hexagonal InBP2 [P-6m2] / LDA / lowest optical phonon at the zone centre (negative if imaginary) -210.3 cm⁻¹
Pb2MgSe2Te [P-3m1], +2.4% uniaxial strain along [0001] / PET-MAD-S 1.6 (machine-learned potential) / energy relative to the unstrained cell 2.850 meV/atom / uniaxial stress, positive in tension 1.391 GPa